Computed values

| crystal | case | theory | remark | binding energy Eb of the hafnium 4f7/2 level with respect to the vacuum level of the surface without adsorbates (calibrated to one measured line) [eV] |
|---|---|---|---|---|
| bare monoclinic HfO2(-111) | surface Hf atom (bonded to 6 O, and to N of the adsorbate; 1.1 Å below the adsorbate-free surface's top heavy atom) beside intact adsorbed aniline, coverage 0.76 per nm² | HSE06 ΔSCF on r2SCAN+rVV10 geometries | its lab check passed, but had no case like this; its calibration, in a metal, may not carry over; less sure for a transition metal in a compound | 21.72 |